Q: What does DD-RSH-CAM give for K2PdSe2 (Cmc21)?
A: The calculated energy band gap is 2.6 eV.

Q: What does HSE06 give for Tl2PbGeBr6 (R3)?
A: The calculated energy band gap is 2.9 eV.

As measured, La2SiO5 (P21/c) has an optical gap of 4.94 eV (undoped, indirect Tauc plot, diffuse reflectance).
Q: What does HSE06 give for La2SiO5 (I41/amd)?
A: The calculated energy band gap is 3.7 eV.

Task: estimate the HSE12 result for BaSrCrTaO6 (F-43m) (pressure: 2 GPa) (remark: not the ground state).
Answer: calculated energy band gap 4.5 eV

Task: estimate the HSE06 result for Ag2Bi2S3Se (C2).
Answer: calculated energy band gap 1.3 eV

Q: What does r2SCAN give for ordered Sc0.6Ga0.2Al0.2N (R3m)?
A: The calculated energy band gap is 2.8 eV.

As measured, unstrained PtAl2 (Fm-3m) has a band gap of 0 eV (a metal, no gap).
Q: What does r2SCAN give for fluorite-type PtAl2 (Fm-3m) (+2.4% uniaxial strain along [111], other dimensions held)?
A: The calculated energy band gap is 0.0 eV.

Task: estimate the LDA result for the vanadium silicide V2Si (I4/mcm) (using the Mo2Si cell parameters).
Answer: calculated energy band gap 0.0 eV

Q: What does HSE03 give for the yttrium gold aluminum germanide Y3AuAl3Ge2 (P-62m)?
A: The calculated energy band gap is 0.0 eV.

Q: What does HSE06 give for La2Rh4NiPdB2 (I4/mmm)?
A: The calculated energy band gap is 0.0 eV.

Q: What does r2SCAN give for ScCu4Ga (Cmmm)?
A: The calculated energy band gap is 0.0 eV.

Task: estimate the PBEsol result for SnHg2TeSSe (P2_1) (pressure: 3 GPa).
Answer: calculated energy band gap 0.0 eV

Q: What does LDA give for the cadmium lead fluoride CdPbF6 (R-3)?
A: The calculated energy band gap is 2.5 eV.

Task: estimate the PBEsol+SOC result for the iron platinum rhodium germanide FePtRhGe (F-43m).
Answer: calculated energy band gap 0.0 eV

Q: What does mTASK give for RaPbSO6 (P312)?
A: The calculated energy band gap is 2.5 eV.

Q: What does vdW-DF2 give for Ge4RuP4 (P1)?
A: The calculated energy band gap is 1.0 eV.